Calculated properties

## heavily doped InP (F-43m) with 3.7% substitution of In by C ([C] = 7.3×10²⁰ cm⁻³), periodic array of neutral dopants, at the undoped r2SCAN+rVV10 lattice, site symmetry 3m, no spin-orbit coupling
r2SCAN meta-GGA results
remark: not checked against measurements; another form is close in energy, and other methods may prefer it
calculated mean energy of the in-gap dopant band (majority spin, VBM = 0): 0.27 eV
calculated minimum energy E_min of the impurity-derived majority-spin gap states (vs. VBM): 0.10 eV
calculated in-gap IB maximum, E_max − E_v (majority spin): 0.37 eV
electron occupancy of the in-gap impurity band in the majority-spin channel: 100 %
C-projected weight of the in-gap impurity band (majority spin): 25 %
contribution of the atoms neighboring C to the majority-spin in-gap impurity band: 22 %

## Al-substituted 4H-SiC (P63mc, 2.08% of C atoms replaced, dopant density 1.0×10²¹ cm⁻³), neutral impurity under periodic boundary conditions, hexagonal-layer site surrounded by 4 Si, site-symmetry group 3m, cell held at the undoped r2SCAN lattice, without spin-orbit coupling
HSE06 on r2SCAN geometries results
remark: not checked against measurements; another form is close in energy, and other methods may prefer it; the valence band edge is ill-defined
calculated mean energy of the in-gap dopant band (majority spin, VBM = 0): 0.84 eV
calculated minimum energy E_min of the impurity-derived majority-spin gap states (vs. VBM): 0.77 eV
calculated in-gap IB maximum, E_max − E_v (majority spin): 0.94 eV
electron occupancy of the in-gap impurity band in the majority-spin channel: 100 %
Al-projected weight of the in-gap impurity band (majority spin): 19 %
contribution of the atoms neighboring Al to the majority-spin in-gap impurity band: 29 %

## 3C-SiC (space group F-43m) with 1.56% of the C atoms replaced by B (7.6×10²⁰ cm⁻³), neutral dopants arranged periodically, fixed undoped r2SCAN cell, without spin-orbit interaction
LAK on r2SCAN geometries results
remark: not checked against measurements; its carriers are neither clearly free nor bound; the valence band edge is ill-defined
calculated mean energy of the in-gap dopant band (majority spin, VBM = 0): 0.10 eV
calculated minimum energy E_min of the impurity-derived majority-spin gap states (vs. VBM): 0.04 eV
calculated in-gap IB maximum, E_max − E_v (majority spin): 0.19 eV
electron occupancy of the in-gap impurity band in the majority-spin channel: 97 %
B-projected weight of the in-gap impurity band (majority spin): 14 %
contribution of the atoms neighboring B to the majority-spin in-gap impurity band: 13 %

## SnO2 (P42/mnm) with a substitutional tungsten concentration of 1.1×10²¹ cm⁻³ (4.17% of the tin positions), neutral dopants arranged periodically, fixed undoped r2SCAN cell, without spin-orbit interaction
HSE06 on r2SCAN geometries results
remark: not checked against measurements; dopant states pin the Fermi level, so the carrier count is an estimate
calculated mean energy of the in-gap dopant band (majority spin, VBM = 0): 2.16 eV
calculated minimum energy E_min of the impurity-derived majority-spin gap states (vs. VBM): 2.15 eV
calculated in-gap IB maximum, E_max − E_v (majority spin): 2.17 eV
electron occupancy of the in-gap impurity band in the majority-spin channel: 100 %
W-projected weight of the in-gap impurity band (majority spin): 72 %
contribution of the atoms neighboring W to the majority-spin in-gap impurity band: 8 %

## 2H-WS2 (P63/mmc) with a substitutional Cl_S density of 5.7×10²⁰ cm⁻³ (1.56% of the S sublattice), layered bulk, neutral dopants in a periodic supercell, undoped r2SCAN+rVV10 lattice parameters, without SOC
TASK on r2SCAN+rVV10 geometries results
remark: not checked against measurements; its carriers are neither clearly free nor bound
calculated mean energy of the in-gap dopant band (majority spin, VBM = 0): 1.28 eV
calculated minimum energy E_min of the impurity-derived majority-spin gap states (vs. VBM): 1.13 eV
calculated in-gap IB maximum, E_max − E_v (majority spin): 1.41 eV
electron occupancy of the in-gap impurity band in the majority-spin channel: 67 %
Cl-projected weight of the in-gap impurity band (majority spin): 7 %
contribution of the atoms neighboring Cl to the majority-spin in-gap impurity band: 53 %

## 4H-SiC (P63mc) at a substitutional B doping level of 3.8×10²⁰/cm³ (0.781% of C lattice sites), ordered neutral k-site dopants, 4 Si neighbors, undoped-host lattice (r2SCAN), site sym. 3m, w/o SOC
r2SCAN meta-GGA results
remark: not checked against measurements; another form is close in energy, and other methods may prefer it; its carriers are neither clearly free nor bound; the valence band edge is ill-defined
calculated mean energy of the in-gap dopant band (majority spin, VBM = 0): 0.07 eV
calculated minimum energy E_min of the impurity-derived majority-spin gap states (vs. VBM): -0.10 eV
calculated in-gap IB maximum, E_max − E_v (majority spin): 0.16 eV
electron occupancy of the in-gap impurity band in the majority-spin channel: 81 %
B-projected weight of the in-gap impurity band (majority spin): 13 %
contribution of the atoms neighboring B to the majority-spin in-gap impurity band: 12 %

## SnO2 (P42/mnm) with Bi on 4.17% of the Sn sites (1.1×10²¹ cm⁻³), periodic array of neutral dopants, at the undoped r2SCAN lattice, no spin-orbit coupling
TASK on r2SCAN geometries results
remark: not checked against measurements; its carriers are neither clearly free nor bound
calculated mean energy of the in-gap dopant band (majority spin, VBM = 0): 1.61 eV
calculated minimum energy E_min of the impurity-derived majority-spin gap states (vs. VBM): 1.36 eV
calculated in-gap IB maximum, E_max − E_v (majority spin): 1.68 eV
electron occupancy of the in-gap impurity band in the majority-spin channel: 100 %
Bi-projected weight of the in-gap impurity band (majority spin): 32 %
contribution of the atoms neighboring Bi to the majority-spin in-gap impurity band: 50 %

## C2/m β-Ga2O3 with 8.33% Ti-for-Ga substitution (3.2×10²¹ dopants per cm³), neutral dopant in a periodic supercell, site coordinated by 6 O, undoped r2SCAN lattice parameters, without SOC
HSE06 on r2SCAN geometries results
remark: not checked against measurements
calculated mean energy of the in-gap dopant band (majority spin, VBM = 0): 2.99 eV
calculated minimum energy E_min of the impurity-derived majority-spin gap states (vs. VBM): 2.89 eV
calculated in-gap IB maximum, E_max − E_v (majority spin): 3.05 eV
electron occupancy of the in-gap impurity band in the majority-spin channel: 100 %
Ti-projected weight of the in-gap impurity band (majority spin): 88 %
contribution of the atoms neighboring Ti to the majority-spin in-gap impurity band: 6 %

## W-doped β-Ga2O3 (C2/m, 1.67% of Ga sites substituted, 6.3×10²⁰ cm⁻³), ordered neutral dopants, site CN = 6 (O neighbors), undoped-host lattice (r2SCAN), site sym. m, w/o SOC
r2SCAN meta-GGA results
remark: not checked against measurements; dopant states pin the Fermi level, so the carrier count is an estimate
calculated mean energy of the in-gap dopant band (majority spin, VBM = 0): 2.82 eV
calculated minimum energy E_min of the impurity-derived majority-spin gap states (vs. VBM): 2.80 eV
calculated in-gap IB maximum, E_max − E_v (majority spin): 2.82 eV
electron occupancy of the in-gap impurity band in the majority-spin channel: 100 %
W-projected weight of the in-gap impurity band (majority spin): 79 %
contribution of the atoms neighboring W to the majority-spin in-gap impurity band: 9 %

## SnO2 (P42/mnm) with a substitutional molybdenum concentration of 1.7×10²¹ cm⁻³ (6.25% of the tin positions), neutral dopants arranged periodically, fixed undoped r2SCAN cell, without spin-orbit interaction
r2SCAN meta-GGA results
remark: not checked against measurements; dopant states pin the Fermi level, so the carrier count is an estimate
calculated mean energy of the in-gap dopant band (majority spin, VBM = 0): 1.30 eV
calculated minimum energy E_min of the impurity-derived majority-spin gap states (vs. VBM): 1.21 eV
calculated in-gap IB maximum, E_max − E_v (majority spin): 1.36 eV
electron occupancy of the in-gap impurity band in the majority-spin channel: 100 %
Mo-projected weight of the in-gap impurity band (majority spin): 76 %
contribution of the atoms neighboring Mo to the majority-spin in-gap impurity band: 8 %

## cubic SiC (3C, F-43m) with 3.7% of the carbon atoms replaced by boron (1.8×10²¹ cm⁻³), neutral dopants arranged periodically, fixed undoped r2SCAN cell, without spin-orbit interaction
TASK on r2SCAN geometries results
remark: not checked against measurements; its carriers are neither clearly free nor bound; the valence band edge is ill-defined
calculated mean energy of the in-gap dopant band (majority spin, VBM = 0): 0.12 eV
calculated minimum energy E_min of the impurity-derived majority-spin gap states (vs. VBM): -0.04 eV
calculated in-gap IB maximum, E_max − E_v (majority spin): 0.34 eV
electron occupancy of the in-gap impurity band in the majority-spin channel: 95 %
B-projected weight of the in-gap impurity band (majority spin): 17 %
contribution of the atoms neighboring B to the majority-spin in-gap impurity band: 16 %

## Bi-substituted 4H-SiC (P63mc, 2.08% of Si atoms replaced, dopant density 1.0×10²¹ cm⁻³), ordered neutral k-site dopants, 4 C neighbors, undoped-host lattice (r2SCAN), site sym. 3m, w/o SOC
LAK on r2SCAN geometries results
remark: not checked against measurements; another form is close in energy, and other methods may prefer it
calculated mean energy of the in-gap dopant band (majority spin, VBM = 0): 2.68 eV
calculated minimum energy E_min of the impurity-derived majority-spin gap states (vs. VBM): 2.26 eV
calculated in-gap IB maximum, E_max − E_v (majority spin): 2.88 eV
electron occupancy of the in-gap impurity band in the majority-spin channel: 88 %
Bi-projected weight of the in-gap impurity band (majority spin): 32 %
contribution of the atoms neighboring Bi to the majority-spin in-gap impurity band: 40 %